Crystal; Symmetry; Case; Functional; Density of states within about 0.2 eV of the Fermi level [states/eV per atom]
MgRuGa; Amm2; (100) slab, d_slab = 14.7 Å; DFT-LDA; 0.471
ZrTaC2; P4/nmm; -; r2SCAN+SOC; 0.227
Cr8N; P42/mnm; (100) surface, 16.5 Å film; OFR2; 0.941
Hf4TaN4; I4/m; (001) surface, 6.8 Å film; r2SCAN+SOC; 0.410
Zr4CoNi; I422; (100) surface, 12.7 Å film; HSE06 hybrid DFT; 0.879
LaRuFeP2; I-4m2; (100) slab, d_slab = 9.8 Å; mTASK; 0.543
ScAu8Ga2; C2/m; (001) surface, 19.4 Å film; HSE06 hybrid DFT; 0.225
MgTa4Rh5; P4/mmm; (101) slab, d_slab = 11.4 Å; MS-PBEl; 0.743